When the La-Mg-In compound La₂MgIn₉ (P-3m1, no. 164) is calculated with GGA-PBE, the density of states within about 0.4 eV of the Fermi energy is 0.522 states/eV per atom.